Computed values

With band alignment (HSE06, as a correction to r²SCAN+rVV10), we obtain for the (100) surface of Li2SiTeS2 (space group Cmc21) (against: water) (remark: about 0.6 eV less on a face of like energy) a CBM energy above the H⁺/H₂ level at pH 7 (HSE06) of 1.35 eV.